Computed values

Task: estimate the HSE12s result for the (101) surface of AgCu4 in P4/nmm (10.7 Å film).
Answer: calculated E_gap 0.00 eV

Q: What does GGA-PBEsol give for the (001) facet of Ba1 Hf1 Se3 in Cmcm (7.8 Å thick layer)?
A: The calculated E_gap is 1.13 eV.

Q: What does HSE12s give for the (010) facet of As4 In2 Sr3 in C2/m (8.7 Å thick layer)?
A: The calculated E_gap is 1.03 eV.

Task: estimate the vdW-DF2 result for Ba1 Bi1 Ni1 O6 Sr1 in I-4m2.
Answer: calculated E_gap 0.00 eV